At the PBEsol ΔSCF on r2SCAN geometries level, N on P's site next to interstitial H in zinc-blende InP in F-43m (charge +1, atom: P with 4 In at 2.49 to 2.60 Å, 3.8 Å from the defect) (remark: such values missed their lab check, which had only other elements; one k-point can split like atoms by about 0.3 eV) shows a P 2p BE shift vs. pristine crystal of 0.39 eV.
At the r2SCAN ΔSCF level, P$_{Si}$-N$_{O}$ in zircon-type hafnium silicate (charge 0, atom: P with 1 N at 1.55 Å and 3 O at 1.57 to 1.58 Å, part of the defect) (remark: such values missed their lab check, which had only other elements) shows a P 2p binding energy minus that of phosphorus substituting for silicon in charge state +1 of -1.49 eV, an initial-state term of ΔE$_B$(P 2p) (reference: P on the Si site, defect charge +1) of -1.25 eV and a P 2p XPS shift due to final-state effects (referenced to phosphorus substituting for silicon in the +1 charge state) of -0.24 eV.